First-principles data

Q: What does r2SCAN+SOC give for monoclinic rubidium lanthanum yttrium sulfide (Rb₃LaY₂S₆) [C2/m, no. 12]?
A: The valence split off energy is 0.11 eV, the valence spin splitting is 0.00 meV, the valence spin splitting coefficient α is 0.00 eV Å, the conduction spin splitting is 0.00 meV and the conduction spin splitting coefficient α is 0.00 eV Å.

Task: estimate the r2SCAN+SOC result for CdSnAsP [I212121].
Answer: valence split off energy 0.20 eV, valence spin splitting 2 meV, valence spin splitting coefficient α 0.18 eV Å and conduction spin splitting 0.00 meV

Q: What does r2SCAN+SOC give for Ba2ZnHfSe5 [Cmc21]?
A: The valence split off energy is 0.32 eV, the valence spin splitting is 0.00 meV, the valence spin splitting coefficient α is 0.09 eV Å and the conduction spin splitting is 0.00 meV.

Task: estimate the r2SCAN+SOC result for cubic thallium mercury uranium oxide (Tl₄HgU₃O₁₂) [Im3̄m, no. 229].
Answer: valence split off energy 0.077 eV, valence spin splitting 0.00 meV, valence spin splitting coefficient α 0.00 eV Å, conduction spin splitting 0.00 meV and conduction spin splitting coefficient α 0.00 eV Å

Task: estimate the r2SCAN+SOC result for tetragonal lithium copper gallium selenide (LiCuGa₂Se₄) [I4̄2m, no. 121].
Answer: valence split off energy 0.15 eV, valence spin splitting 0.00 meV, valence spin splitting coefficient α 0.10 eV Å, conduction spin splitting 0.00 meV and conduction spin splitting coefficient α 0.16 eV Å

Task: estimate the r2SCAN+SOC result for orthorhombic Mg₂S₂SeZn [Cmc2₁, no. 36].
Answer: valence split off energy 0.20 eV, valence spin splitting 0.00 meV and conduction spin splitting 0.00 meV

Task: estimate the r2SCAN+SOC result for pyrochlore La₂O₇Sn₂.
Answer: valence split off energy 0.019 eV, valence spin splitting 0.00 meV, valence spin splitting coefficient α 0.00 eV Å, conduction spin splitting 0.00 meV and conduction spin splitting coefficient α 0.00 eV Å

Q: What does r2SCAN+SOC give for monoclinic AsBeGeP [Cc, no. 9]?
A: The valence split off energy is 0.19 eV, the valence spin splitting is 10 meV, the valence spin splitting coefficient α is 0.31 eV Å and the conduction spin splitting is 6 meV.

Task: estimate the r2SCAN+SOC result for trigonal lithium barium cadmium arsenide (Li₂Ba₃Cd₂As₄) [P3̄m1, no. 164].
Answer: valence split off energy 0.28 eV, valence spin splitting 0.00 meV, valence spin splitting coefficient α 0.00 eV Å, conduction spin splitting 0.00 meV and conduction spin splitting coefficient α 0.00 eV Å

Task: estimate the r2SCAN+SOC result for tetragonal lithium thallium bromide (LiTlBr₄) [I4̄, no. 82].
Answer: valence split off energy 0.44 eV, valence spin splitting 0.00 meV, conduction spin splitting 0.00 meV and conduction spin splitting coefficient α 0.08 eV Å

Q: What does r2SCAN+SOC give for Cs3RhH6 [Fm-3m]?
A: The valence split off energy is 0.19 eV, the valence spin splitting is 0.00 meV, the valence spin splitting coefficient α is 0.00 eV Å, the conduction spin splitting is 0.00 meV and the conduction spin splitting coefficient α is 0.00 eV Å.

Task: estimate the r2SCAN+SOC result for tetragonal silver copper vanadium telluride (Ag₂CuVTe₄) [P4̄2m, no. 111].
Answer: valence split off energy 0.28 eV, valence spin splitting 3 meV, valence spin splitting coefficient α 0.17 eV Å, conduction spin splitting 0.00 meV and conduction spin splitting coefficient α 0.06 eV Å

Q: What does r2SCAN+SOC give for trigonal Br₂Mg₂S [P3̄m1, no. 164]?
A: The valence split off energy is 0.20 eV, the valence spin splitting is 0.00 meV, the valence spin splitting coefficient α is 0.00 eV Å, the conduction spin splitting is 0.00 meV and the conduction spin splitting coefficient α is 0.00 eV Å.

Task: estimate the r2SCAN+SOC result for chalcopyrite As₂MgSi [I4̄2d, no. 122].
Answer: valence split off energy 0.28 eV, valence spin splitting 4 meV, valence spin splitting coefficient α 0.18 eV Å and conduction spin splitting 0.00 meV

Q: What does r2SCAN+SOC give for monoclinic AsBe₂P₃Si₂ [C2, no. 5]?
A: The valence split off energy is 0.12 eV, the valence spin splitting is 1 meV, the valence spin splitting coefficient α is 0.14 eV Å and the conduction spin splitting is 0.00 meV.

Task: estimate the r2SCAN+SOC result for CaMg2SbN [P4/mmm].
Answer: valence split off energy 0.44 eV, valence spin splitting 0.00 meV, valence spin splitting coefficient α 0.00 eV Å, conduction spin splitting 0.00 meV and conduction spin splitting coefficient α 0.00 eV Å

Q: What does r2SCAN+SOC give for cubic HK₃Se [Pm3̄m, no. 221]?
A: The valence split off energy is 0.31 eV, the valence spin splitting is 0.00 meV, the valence spin splitting coefficient α is 0.00 eV Å, the conduction spin splitting is 0.00 meV and the conduction spin splitting coefficient α is 0.00 eV Å.

Task: estimate the r2SCAN+SOC result for cubic strontium ruthenium hydride (Sr₂RuH₆) [Fm3̄m, no. 225].
Answer: valence split off energy 0.13 eV, valence spin splitting 0.00 meV, valence spin splitting coefficient α 0.00 eV Å, conduction spin splitting 0.00 meV and conduction spin splitting coefficient α 0.00 eV Å

Q: What does r2SCAN+SOC give for tetragonal rubidium barium tin telluride (Rb₂BaSnTe₄) [I4̄2m, no. 121]?
A: The valence split off energy is 0.43 eV, the valence spin splitting is 5 meV, the valence spin splitting coefficient α is 0.16 eV Å and the conduction spin splitting is 0.00 meV.

Q: What does r2SCAN+SOC give for full-Heusler AlFe₂Ta?
A: The valence split off energy is 0.069 eV, the valence spin splitting is 0.00 meV, the valence spin splitting coefficient α is 0.00 eV Å, the conduction spin splitting is 0.00 meV and the conduction spin splitting coefficient α is 0.00 eV Å.

Task: estimate the r2SCAN+SOC result for orthorhombic sodium lithium yttrium sulfide (NaLiY₂S₄) [Imma, no. 74].
Answer: valence split off energy 0.10 eV, valence spin splitting 0.00 meV, valence spin splitting coefficient α 0.00 eV Å, conduction spin splitting 0.00 meV and conduction spin splitting coefficient α 0.00 eV Å

Q: What does r2SCAN+SOC give for cubic lanthanum titanium oxide (La₂Ti₃O₉) [I23, no. 197]?
A: The valence split off energy is 0.063 eV, the valence spin splitting is 0.00 meV and the conduction spin splitting is 0.00 meV.

Q: What does r2SCAN+SOC give for monoclinic calcium magnesium sulfide (CaMg₅S₆) [C2/m, no. 12]?
A: The valence split off energy is 0.090 eV, the valence spin splitting is 0.00 meV, the valence spin splitting coefficient α is 0.00 eV Å, the conduction spin splitting is 0.00 meV and the conduction spin splitting coefficient α is 0.00 eV Å.

Q: What does r2SCAN+SOC give for tetragonal cesium cadmium arsenide (CsCd₄As₃) [P4/mmm, no. 123]?
A: The valence split off energy is 0.27 eV, the valence spin splitting is 0.00 meV, the valence spin splitting coefficient α is 0.00 eV Å, the conduction spin splitting is 0.00 meV and the conduction spin splitting coefficient α is 0.00 eV Å.